Within DFT-r2SCAN, a nearest-neighbor Ge_Si–Se_Si pair in diamond cubic Si (space group Fd-3m, cubic) is found to have a (2+/+) double donor level above the valence band of 0.24 eV and a (+/0) donor level above the valence band of 0.59 eV.
Within DD-RSH-CAM, Se on As's site in Ba3As2P4O16 (space group C2/c) is found to have a (+/−) transition level above the valence band of 4.10 eV and a (+/−) transition level below the conduction band of 4.30 eV.
F_Se in Cu2HgGeSe2S2 (space group C2, monoclinic) was studied in r²SCAN with HSE06 band edges, where its (+/0) donor level above the valence band equals 0.75 eV and its donor ionization energy (+/0) equals 0.01 eV.
Si_Mg in ringwoodite (Mg2SiO4) was studied in DD-RSH-CAM, where its (2+/0) transition level above the valence band equals 6.39 eV, its (2+/0) transition level below the conduction band equals 2.80 eV, its acceptor ionization energy (0/−) equals 8.23 eV, its (0/−) acceptor level below the conduction band equals 0.95 eV, its (−/2−) double acceptor level above the valence band equals 8.55 eV and its (−/2−) double acceptor level below the conduction band equals 0.63 eV.
Vac_B in PrBO3 (space group Pnma, orthorhombic) was studied in DFT-HSE06 (remark: 4f levels left out), where its (2+/+) double donor level above the valence band equals 0.82 eV, its (2+/+) double donor level below the conduction band equals 5.52 eV, its (+/−) transition level above the valence band equals 2.30 eV, its (+/−) transition level below the conduction band equals 4.04 eV, its (−/3−) transition level above the valence band equals 2.84 eV and its (−/3−) transition level below the conduction band equals 3.51 eV.
Within DFT-r2SCAN, Ba on Hf's site next to La on Hf's site in monoclinic HfO2 (space group P21/c) (remark: the host may rearrange around Ba_Hf–La_Hf(-1)) is found to have a (−/3−) transition level above the valence band of 0.97 eV.
Ag_Sn in Ag2BeSnS4 (space group I-4, tetragonal) was studied in DFT-HSE06, where its (2−/3−) triple acceptor level above the valence band equals 1.94 eV and its (2−/3−) triple acceptor level below the conduction band equals 0.13 eV.
Vac_N in ordered Ga0.25Al0.75N (space group Pm, monoclinic) (site 1a at 0.88 0 0.34) was studied in r²SCAN with HSE06 band edges (remark: further charges may be stable), where its (3+/2+) triple donor level above the valence band equals 0.66 eV, its (3+/2+) triple donor level below the conduction band equals 4.27 eV, its (2+/+) double donor level above the valence band equals 0.82 eV, its (2+/+) double donor level below the conduction band equals 4.11 eV, its (+/0) donor level above the valence band equals 3.90 eV and its donor ionization energy (+/0) equals 1.03 eV.
Vac_O in ordered Sr0.75Ca0.25HfO3 (space group Pm, monoclinic) (site 1b at 0.07 0.5 0.51) was studied in DD-RSH-CAM (remark: further charges may be stable), where its (2+/+) double donor level above the valence band equals 4.46 eV, its (2+/+) double donor level below the conduction band equals 2.84 eV, its (+/0) donor level above the valence band equals 5.41 eV and its donor ionization energy (+/0) equals 1.89 eV.
Within DD-RSH-CAM, N_S in AgGaSiS4 (space group I-4, tetragonal) is found to have an acceptor ionization energy (0/−) of 1.40 eV and a (0/−) acceptor level below the conduction band of 2.88 eV.
N_S in Ba3TiS5 (space group I4/mcm, tetragonal) (site 16l at 0.15 0.65 0.35) was studied in DFT-HSE06, where its (+/−) transition level above the valence band equals 0.49 eV and its (+/−) transition level below the conduction band equals 1.72 eV.
Within DFT-HSE06, Vac_O in cubic SrTiO3 (remark: further charges may be stable; The perfect crystal gains by a distortion that a defect or a carrier set off in another calculation, so it is probably unstable at 0 K, and these numbers are for the undistorted form) is found to have a (2+/+) double donor level above the valence band of 3.34 eV, a (2+/+) double donor level below the conduction band of 0.00 eV, a (+/0) donor level above the valence band of 3.34 eV and a donor ionization energy (+/0) of 0.00 eV.
Li_Ca in Li4Ca(BO3)2 (space group Pnnm, orthorhombic) was studied in DFT-HSE06 (remark: further charges may be stable), where its acceptor ionization energy (0/−) equals 0.83 eV and its (0/−) acceptor level below the conduction band equals 5.85 eV.
O_i in CdSO4·H2O (space group P21/c, monoclinic) was studied in r²SCAN with HSE06 band edges, where its (+/0) donor level above the valence band equals 1.05 eV, its donor ionization energy (+/0) equals 4.57 eV, its acceptor ionization energy (0/−) equals 3.16 eV, its (0/−) acceptor level below the conduction band equals 2.46 eV, its (−/2−) double acceptor level above the valence band equals 4.00 eV and its (−/2−) double acceptor level below the conduction band equals 1.62 eV.
Within r²SCAN with HSE06 band edges, Eu on Li's site in Li2HfF6 (space group P-31m) is found to have a (−/2−) double acceptor level above the valence band of 9.32 eV and a (−/2−) double acceptor level below the conduction band of 0.58 eV.
Within PBE0, a nearest-neighbor Zn_In–Vac_In pair in bixbyite In2O3 (space group Ia-3, cubic) (remark: the host may rearrange around Zn_In–v_In(+1); the host may rearrange around Zn_In–v_In(0)) is found to have a (+/0) donor level above the valence band of 1.15 eV.